Relaxed structures from a DFT study of the aqueous cleavage of the Si-Si bond of Si(SiH3)(OH)2-SiH3 (a cluster model of silicon) by OH⁻; no further explicit waters

They can include metastable forms and fragments. Learned potentials proposed many of the starting structures.

The reactants' complex (9 H, 3 O and 3 Si atoms, charge -1, singlet), relaxed in B3LYP-D4 in a continuum of water:
15
pbc="F F F"
O -0.523 1.206 -1.672
Si -0.336 0.465 -0.164
O -1.656 -0.208 0.42
Si 0.497 2.13 1.303
Si 1.378 -1.099 -0.635
O -1.912 -2.807 0.198
H -1.142 1.952 -1.714
H -1.817 -1.801 0.258
H 0.79 1.577 2.658
H 1.761 2.759 0.818
H -0.485 3.239 1.498
H 0.984 -2.071 -1.697
H 1.729 -1.897 0.575
H 2.639 -0.445 -1.095
H -1.908 -2.999 -0.751

The products' complex (9 H, 3 O and 3 Si atoms, charge -1, singlet), relaxed in B3LYP-D4 in a continuum of water:
15
pbc="F F F"
O -1.307 -0.143 1.835
Si 0.007 0.689 1.587
O 0.722 1.361 2.953
Si 1.664 -0.598 0.509
Si -1.462 -0.687 -2.378
O -0.174 2.115 0.716
H -1.694 -1.611 -1.243
H 0.867 0.746 3.687
H 2.933 0.147 0.251
H 1.212 -1.114 -0.817
H 2.043 -1.8 1.31
H -1.044 0.64 -1.867
H -0.404 -1.234 -3.261
H -2.718 -0.536 -3.156
H -0.644 2.025 -0.126

An intermediate (9 H, 3 O and 3 Si atoms, charge -1, singlet), relaxed in B3LYP-D4 in a continuum of water:
15
pbc="F F F"
O -0.464 -1.624 -1.078
Si -0.125 -0.58 0.234
O -1.311 -0.378 1.45
Si -1.371 1.173 -1.038
Si 1.811 0.789 0.216
O 0.748 -1.835 1.149
H -0.019 -2.483 -1
H -1.109 -0.876 2.258
H -1.463 2.527 -0.385
H -0.849 1.506 -2.411
H -2.816 0.839 -1.306
H 3.1 0.287 0.792
H 1.521 2.069 0.935
H 2.129 1.204 -1.186
H 0.22 -2.619 1.369

An intermediate (9 H, 3 O and 3 Si atoms, charge -1, singlet), relaxed in B3LYP-D4 in a continuum of water:
15
pbc="F F F"
O -0.149 -0.506 1.646
Si 0.583 0.896 1.236
O 2.094 0.991 1.903
Si 0.652 1.174 -1.092
Si -1.34 -2.234 -0.849
O -0.128 2.191 1.983
H -0.53 -1.08 0.881
H 2.728 0.294 1.677
H -0.712 1.162 -1.683
H 1.286 2.482 -1.421
H 1.457 0.102 -1.736
H -1.868 -3.66 -0.702
H -2.541 -1.664 -1.601
H -0.459 -2.486 -2.07
H -1.073 2.338 1.828
